Simulation summary

WTiMo2Te8 (Pmm2), +1.5% uniaxial strain along [100]
functional: optB88-vdW
density of states within about 0.4 eV of the Fermi energy: 0.419 states/eV per atom

Au<sub>3</sub>NiSn<sub>4</sub> (No. 51)
functional: LDA (VWN)
density of states within about 0.4 eV of the Fermi energy: 0.384 states/eV per atom